First-principles data

- In4AsP3 (P-43m, cubic), Ta_i defect, an ordered alloy: r2SCAN+rVV10 with HSE06 band edges (remark: a lower state may be missing; spin-orbit coupling matters here, and is left out; less sure for a partly filled d or f shell) transition level above valence band (+2/+1) 1.01 eV, transition level below conduction band (+2/+1) 0.14 eV
- c-In2O3, Cu_i defect: r2SCAN with HSE06 band edges + a hydrogenic model with r2SCAN's band mass (remark: a lower state may be missing; less sure for a partly filled d or f shell; the host's gap may be too narrow) transition level above valence band (+1/0) 2.58 eV, transition level below conduction band (+1/0) 0.03 eV
- Dy2O3 (Ia-3, cubic), Mg_Dy defect, on the 8a site with 6 O neighbours at a mean 2.28 Å: HSE06 (remark: a charge may not be stable; the host's gap may be too narrow; not checked against measurements; 4f levels left out) transition level above valence band (+3/+2) 0.31 eV, transition level below conduction band (+3/+2) 5.16 eV, transition level above valence band (+2/+1) 0.40 eV, transition level below conduction band (+2/+1) 5.07 eV
- cubic BP, Ru_i defect: DD-RSH-CAM (remark: a lower state may be missing; less sure for a partly filled d or f shell; this method missed its lab check) transition level above valence band (+1/0) 0.64 eV, transition level below conduction band (+1/0) 1.31 eV, transition level above valence band (0/-1) 1.72 eV, transition level below conduction band (0/-1) 0.23 eV
- α-Al2O3, F_O-N_O, in its lowest form at each charge: r2SCAN (remark: the pair may not be bound; its two charges lie on unlike sites or axes; not checked against measurements) transition level above valence band (+2/+1) 0.00 eV, pressure coefficient of the transition level's height above the valence band (+2/+1) -15 meV/GPa, pressure coefficient of the transition level's depth below the conduction band (+2/+1) 64 meV/GPa
- 4H-SiC, N_i defect, in its lowest form at each charge: DD-r2SCAN (remark: not checked against measurements) transition level above valence band (+1/0) 0.93 eV, pressure coefficient of the transition level's height above the valence band (+1/0) 6 meV/GPa, pressure coefficient of the transition level's depth below the conduction band (+1/0) -3 meV/GPa
- V_Hf defect in a suspended 1T-HfS2 monolayer: r2SCAN+rVV10 + spin-orbit coupling (remark: one charge is never the lowest in HSE06 (negative U); such values missed their lab check) transition level above valence band (-1/-2) 0.99 eV, transition level below conduction band (-1/-2) 0.57 eV, transition level relative to the vacuum level (-1/-2) -5.65 eV
- alpha-quartz SiO2, Cu_Si defect, net spin 4 μB at charge +1 and 3 μB at charge 0: DD-r2SCAN (remark: the same atoms are lower as another defect) transition level above valence band (+1/0) 2.73 eV, transition level below conduction band (+1/0) 7.85 eV
- ceria (CeO2) (Fm-3m), Ga on Ce's site: G0W0 from r2SCAN + r2SCAN relaxation energies (remark: r2SCAN misplaces the host's 4f levels; the host's gap may be too narrow; the carriers probably lie mostly on the host's atoms; not converged with the cell's size; not checked against measurements) transition level above valence band (+2/+1) 0.76 eV
- N on O's site in amorphous In-Ga-Zn oxide (In:Ga:Zn = 5:1:6), at an O site originally bonded to Zn at 1.90 Å, Zn at 1.93 Å, In at 2.09 Å: HSE06 (remark: a learned potential made the glass; not checked against measurements, and a related check on crystals missed; one site in one model) transition level above valence band (+1/-1) 1.57 eV
- Si-I, Vac_Si defect, net spin 0 μB at charge 0 and 1 μB at charge -1: HISS (remark: the spin is unsure; this method missed its lab check) transition level above valence band (0/-1) 0.93 eV, transition level below conduction band (0/-1) 0.49 eV
- O at an interstitial site in amorphous InGaZnO4 formed by cooling at 3 K/ps, at a site where it rests at charge 0 as a peroxide ion, with O bonded to Ga at 1.98 Å, In at 2.13 Å, and O bonded to Zn at 2.01 Å, In at 2.23 Å: r2SCAN (remark: a learned potential made the glass; not checked against measurements, and a related check on crystals missed; one site in one model) transition level above valence band (0/-2) 0.71 eV
- monoclinic HfO2 (P21/c), Ag on Hf's site: DD-RSH-CAM (remark: less sure for a partly filled d or f shell) transition level above valence band (-2/-3) 3.45 eV, transition level below conduction band (-2/-3) 3.33 eV
- Ge4Se3S (P-1, triclinic), C_Se defect, an ordered alloy, on the 2i site with 3 Ge neighbours at a mean 2.57 Å: r2SCAN+rVV10 with HSE06 band edges (remark: a charge may not be stable) transition level above valence band (0/-1) 0.25 eV, transition level below conduction band (0/-1) 1.20 eV, transition level above valence band (-1/-2) 0.29 eV, transition level below conduction band (-1/-2) 1.16 eV
- zinc-blende SiGe, Co_Si defect, an ordered alloy, net spin 1 μB at charge 0 and 2 μB at charge -1: HSE06 (remark: may be a broken-symmetry spin state) transition level above valence band (0/-1) 0.32 eV, transition level below conduction band (0/-1) 0.77 eV
- Zr_Mo defect in a free-standing 2H-MoSe2 monolayer: rev-vdW-DF2 (remark: such values missed their lab check) transition level above valence band (+1/0) -0.20 eV, transition level below conduction band (+1/0) 1.69 eV, transition level relative to the vacuum level (+1/0) -5.73 eV, transition level above valence band (0/-1) 0.51 eV, transition level below conduction band (0/-1) 0.98 eV, transition level relative to the vacuum level (0/-1) -5.02 eV